First-principles data

With PBE0-D3(BJ), we obtain for the gas-phase reaction ZnHCl → ZnCl + H an initial-state Zn-H bond length for the ligand that is lost of 1.502 Å, a total Wiberg-Mayer bond order to the leaving ligand of 0.66, a relaxed force constant of the bond that breaks of 242 N/m, a sum of Bader atomic charges over the leaving ligand in the reactant of -0.29 e and an electronic bond dissociation energy without fragment relaxation of 334 kJ mol⁻¹.